Computed values

Compound & Case & Theory & Result \\
\hline
an isolated pair of neutral Ba and Pt atoms & lowest electronic state found & scalar-relativistic r2SCAN & highest occupied orbital energy (0.9 Å apart) -3.10 eV; highest occupied orbital energy (1 Å apart) -3.29 eV; highest occupied orbital energy (1.1 Å apart) -3.26 eV; highest occupied orbital energy (1.2 Å apart) -3.18 eV; highest occupied orbital energy (1.3 Å apart) -3.10 eV; highest occupied orbital energy (1.4 Å apart) -3.06 eV \\
an isolated pair of neutral Ne and Au atoms & lowest electronic state found & scalar-relativistic r2SCAN & highest occupied orbital energy (1.2 Å apart) -2.18 eV; highest occupied orbital energy (1.3 Å apart) -2.93 eV; highest occupied orbital energy (1.4 Å apart) -3.66 eV; highest occupied orbital energy (1.5 Å apart) -4.28 eV; highest occupied orbital energy (1.6 Å apart) -4.75 eV; highest occupied orbital energy (1.8 Å apart) -5.35 eV \\
an isolated pair of neutral Al and Ti atoms & lowest electronic state found & scalar-relativistic r2SCAN & highest occupied orbital energy (0.45 Å apart) -3.05 eV; highest occupied orbital energy (0.5 Å apart) -3.41 eV; highest occupied orbital energy (0.6 Å apart) -3.78 eV; highest occupied orbital energy (0.7 Å apart) -3.84 eV; highest occupied orbital energy (0.8 Å apart) -4.03 eV; highest occupied orbital energy (0.9 Å apart) -3.48 eV \\
an isolated pair of neutral Br and Te atoms & lowest electronic state found & scalar-relativistic r2SCAN & highest occupied orbital energy (0.7 Å apart) -2.93 eV; highest occupied orbital energy (0.8 Å apart) -2.92 eV; highest occupied orbital energy (0.9 Å apart) -3.01 eV; highest occupied orbital energy (1 Å apart) -3.16 eV; highest occupied orbital energy (1.1 Å apart) -3.30 eV; highest occupied orbital energy (1.2 Å apart) -3.42 eV \\
an isolated pair of neutral H and Li atoms & lowest electronic state found & scalar-relativistic r2SCAN & highest occupied orbital energy (0.6 Å apart) -3.90 eV; highest occupied orbital energy (0.7 Å apart) -4.13 eV; highest occupied orbital energy (0.8 Å apart) -4.34 eV; highest occupied orbital energy (0.9 Å apart) -4.50 eV; highest occupied orbital energy (1 Å apart) -4.59 eV; highest occupied orbital energy (1.1 Å apart) -4.64 eV \\
isolated neutral Ti–Sr atom pair & energetically most favorable electronic state identified & scalar-relativistic r2SCAN & highest occupied orbital energy (0.25 Å apart) -2.41 eV; highest occupied orbital energy (0.3 Å apart) -3.90 eV; highest occupied orbital energy (0.35 Å apart) -3.51 eV; highest occupied orbital energy (0.4 Å apart) -3.32 eV; highest occupied orbital energy (0.45 Å apart) -3.37 eV; highest occupied orbital energy (0.5 Å apart) -3.53 eV \\
isolated neutral Li–Ga atom pair & energetically most favorable electronic state identified & scalar-relativistic r2SCAN & highest occupied orbital energy (0.07 Å apart) -6.51 eV; highest occupied orbital energy (0.1 Å apart) -6.38 eV; highest occupied orbital energy (0.125 Å apart) -6.40 eV; highest occupied orbital energy (0.15 Å apart) -6.49 eV; highest occupied orbital energy (0.2 Å apart) -6.66 eV; highest occupied orbital energy (0.25 Å apart) -6.70 eV \\
an isolated pair of neutral He atoms & lowest electronic state found & scalar-relativistic r2SCAN & highest occupied orbital energy (1.2 Å apart) -12.91 eV; highest occupied orbital energy (1.3 Å apart) -13.66 eV; highest occupied orbital energy (1.4 Å apart) -14.25 eV; highest occupied orbital energy (1.5 Å apart) -14.73 eV; highest occupied orbital energy (1.6 Å apart) -15.11 eV; highest occupied orbital energy (1.8 Å apart) -15.65 eV \\
isolated neutral Ne–As atom pair & energetically most favorable electronic state identified & scalar-relativistic r2SCAN & highest occupied orbital energy (1 Å apart) -3.70 eV; highest occupied orbital energy (1.1 Å apart) -3.71 eV; highest occupied orbital energy (1.2 Å apart) -3.76 eV; highest occupied orbital energy (1.3 Å apart) -3.84 eV; highest occupied orbital energy (1.4 Å apart) -3.92 eV; highest occupied orbital energy (1.5 Å apart) -4.02 eV \\
isolated neutral H–In atom pair & energetically most favorable electronic state identified & scalar-relativistic r2SCAN & highest occupied orbital energy (0.05 Å apart) -4.35 eV; highest occupied orbital energy (0.07 Å apart) -4.34 eV; highest occupied orbital energy (0.1 Å apart) -4.31 eV; highest occupied orbital energy (0.125 Å apart) -4.29 eV; highest occupied orbital energy (0.15 Å apart) -4.29 eV; highest occupied orbital energy (0.2 Å apart) -4.28 eV \\
an isolated pair of neutral Be and Na atoms & lowest electronic state found & scalar-relativistic r2SCAN & highest occupied orbital energy (2 Å apart) -3.03 eV; highest occupied orbital energy (2.2 Å apart) -3.05 eV; highest occupied orbital energy (2.4 Å apart) -3.08 eV; highest occupied orbital energy (2.6 Å apart) -3.11 eV \\
isolated neutral Y–Os atom pair & energetically most favorable electronic state identified & scalar-relativistic r2SCAN & highest occupied orbital energy (0.35 Å apart) -4.65 eV; highest occupied orbital energy (0.4 Å apart) -3.42 eV; highest occupied orbital energy (0.45 Å apart) -1.46 eV; highest occupied orbital energy (0.5 Å apart) -1.97 eV; highest occupied orbital energy (0.6 Å apart) -2.27 eV; highest occupied orbital energy (0.7 Å apart) -2.15 eV \\
an isolated pair of neutral Zr and Ta atoms & lowest electronic state found & scalar-relativistic r2SCAN & highest occupied orbital energy (1.4 Å apart) -3.36 eV; highest occupied orbital energy (1.5 Å apart) -2.87 eV; highest occupied orbital energy (1.6 Å apart) -2.56 eV; highest occupied orbital energy (1.8 Å apart) -3.68 eV; highest occupied orbital energy (2 Å apart) -3.38 eV \\
isolated neutral Tc–Ag atom pair & energetically most favorable electronic state identified & scalar-relativistic r2SCAN & highest occupied orbital energy (0.8 Å apart) -3.68 eV; highest occupied orbital energy (0.9 Å apart) -4.30 eV; highest occupied orbital energy (1 Å apart) -4.25 eV; highest occupied orbital energy (1.1 Å apart) -4.15 eV; highest occupied orbital energy (1.2 Å apart) -4.01 eV; highest occupied orbital energy (1.3 Å apart) -3.85 eV \\
isolated neutral He–Cu atom pair & energetically most favorable electronic state identified & scalar-relativistic r2SCAN & highest occupied orbital energy (0.05 Å apart) -3.46 eV; highest occupied orbital energy (0.07 Å apart) -3.41 eV; highest occupied orbital energy (0.1 Å apart) -3.33 eV; highest occupied orbital energy (0.125 Å apart) -3.30 eV; highest occupied orbital energy (0.15 Å apart) -3.30 eV; highest occupied orbital energy (0.2 Å apart) -3.31 eV \\
isolated neutral B–Cl atom pair & energetically most favorable electronic state identified & scalar-relativistic r2SCAN & highest occupied orbital energy (0.3 Å apart) -2.42 eV; highest occupied orbital energy (0.35 Å apart) -2.74 eV; highest occupied orbital energy (0.4 Å apart) -2.91 eV; highest occupied orbital energy (0.45 Å apart) -3.00 eV; highest occupied orbital energy (0.5 Å apart) -3.03 eV; highest occupied orbital energy (0.6 Å apart) -2.99 eV \\
isolated neutral Cl–Re atom pair & energetically most favorable electronic state identified & scalar-relativistic r2SCAN & highest occupied orbital energy (0.3 Å apart) -4.54 eV; highest occupied orbital energy (0.35 Å apart) -4.49 eV; highest occupied orbital energy (0.4 Å apart) -5.26 eV; highest occupied orbital energy (0.45 Å apart) -5.22 eV; highest occupied orbital energy (0.5 Å apart) -5.39 eV; highest occupied orbital energy (0.6 Å apart) -5.07 eV \\
isolated neutral Rb–Cd atom pair & energetically most favorable electronic state identified & scalar-relativistic r2SCAN & highest occupied orbital energy (3.5 Å apart) -2.46 eV \\
isolated neutral K–I atom pair & energetically most favorable electronic state identified & scalar-relativistic r2SCAN & highest occupied orbital energy (2 Å apart) -3.94 eV; highest occupied orbital energy (2.2 Å apart) -4.55 eV; highest occupied orbital energy (2.4 Å apart) -4.93 eV; highest occupied orbital energy (2.6 Å apart) -5.10 eV \\
isolated neutral Sb–Ir atom pair & energetically most favorable electronic state identified & scalar-relativistic r2SCAN & highest occupied orbital energy (1.5 Å apart) -4.93 eV; highest occupied orbital energy (1.6 Å apart) -5.38 eV; highest occupied orbital energy (1.8 Å apart) -4.98 eV; highest occupied orbital energy (2 Å apart) -4.70 eV; highest occupied orbital energy (2.2 Å apart) -4.59 eV \\
isolated neutral La–Au atom pair & energetically most favorable electronic state identified & scalar-relativistic r2SCAN & highest occupied orbital energy (0.4 Å apart) -4.76 eV; highest occupied orbital energy (0.45 Å apart) -4.67 eV; highest occupied orbital energy (0.5 Å apart) -4.28 eV; highest occupied orbital energy (0.6 Å apart) -4.50 eV; highest occupied orbital energy (0.7 Å apart) -2.49 eV; highest occupied orbital energy (0.8 Å apart) -2.94 eV \\
isolated neutral Mn–Pb atom pair & energetically most favorable electronic state identified & scalar-relativistic r2SCAN & highest occupied orbital energy (2.4 Å apart) -4.54 eV \\
an isolated pair of neutral Be and S atoms & lowest electronic state found & scalar-relativistic r2SCAN & highest occupied orbital energy (0.7 Å apart) -5.98 eV; highest occupied orbital energy (0.8 Å apart) -5.83 eV; highest occupied orbital energy (0.9 Å apart) -5.82 eV; highest occupied orbital energy (1 Å apart) -5.91 eV; highest occupied orbital energy (1.1 Å apart) -6.22 eV; highest occupied orbital energy (1.2 Å apart) -6.64 eV \\
isolated neutral Xe–Xe diatomic system & energetically most favorable electronic state identified & scalar-relativistic r2SCAN & highest occupied orbital energy (2.4 Å apart) -4.63 eV; highest occupied orbital energy (2.6 Å apart) -5.54 eV; highest occupied orbital energy (2.8 Å apart) -6.28 eV; highest occupied orbital energy (3 Å apart) -6.85 eV; highest occupied orbital energy (3.25 Å apart) -7.39 eV; highest occupied orbital energy (3.5 Å apart) -7.76 eV \\
isolated neutral Ni–Ba atom pair & energetically most favorable electronic state identified & scalar-relativistic r2SCAN & highest occupied orbital energy (0.7 Å apart) -2.22 eV; highest occupied orbital energy (0.8 Å apart) -2.62 eV; highest occupied orbital energy (0.9 Å apart) -2.99 eV; highest occupied orbital energy (1 Å apart) -3.22 eV; highest occupied orbital energy (1.1 Å apart) -3.23 eV; highest occupied orbital energy (1.2 Å apart) -3.19 eV \\
an isolated pair of neutral Ca and Ni atoms & lowest electronic state found & scalar-relativistic r2SCAN & highest occupied orbital energy (1.8 Å apart) -3.82 eV; highest occupied orbital energy (2 Å apart) -3.21 eV \\